formula  case  theory  remark  result
amorphous In-Ga-Zn oxide (In:Ga:Zn = 1:1:2)  O atom (bonded to 2 In and 1 Ga; 2.62 Å from the defect) at an O vacancy holding two H (charge +2; as one H on metal and a hydroxyl; the missing O was bonded to 3 In and 1 Zn; nearest metals Zn at 1.9 Å, In at 2.0 Å, In at 2.3 Å, In at 2.9 Å and Zn at 3.7 Å)  DFT-r2SCAN  such values missed their lab check; a learned potential made the glass  ¹⁷O C_Q 5.94 MHz; asymmetry η_Q of the quadrupole coupling tensor 0.44
amorphous InGaZnO₄ cooled from the melt at 3 K/ps  O atom (bonded to 1 In, 1 Ga and 1 Zn; 2.56 Å from the defect) at an O vacancy holding one H (charge +1; as H on metal; the missing O was bonded to 1 Ga and 2 Zn; nearest metals Ga at 1.5 Å, Zn at 2.0 Å, Zn at 2.6 Å, Ga at 2.9 Å and Ga at 2.9 Å)  HSE06 on r2SCAN geometries  such values missed their lab check; a learned potential made the glass; includes a lasting rearrangement of the glass  ¹⁷O C_Q 5.88 MHz
amorphous In-Ga-Zn-O (In:Ga:Zn = 2:1:2)  O atom (bonded to 2 In and 2 Zn; 3.04 Å from the defect) at an O vacancy (charge +2; the missing O was bonded to 2 In and 1 Zn; nearest metals In at 2.3 Å, In at 2.4 Å, Zn at 2.8 Å, In at 2.8 Å and In at 3.1 Å)  DFT-r2SCAN  such values missed their lab check; a learned potential made the glass  ¹⁷O C_Q 1.26 MHz; asymmetry η_Q of the quadrupole coupling tensor 0.68
Ga₂O₃ in the amorphous state  O atom (bonded to 4 Ga; 2.96 Å from the defect) at an O vacancy holding one H (charge -1; as H on metal; the missing O was bonded to 3 Ga; nearest metals Ga at 1.7 Å, Ga at 1.9 Å, Ga at 2.2 Å, Ga at 2.7 Å and Ga at 3.2 Å)  DFT-r2SCAN  such values missed their lab check; a learned potential made the glass; metals trap two of the electrons, and in HSE06 such forms are almost never as stable as charge +1; the sign means little, as η is near 1  ¹⁷O C_Q 2.17 MHz; asymmetry η_Q of the quadrupole coupling tensor 0.99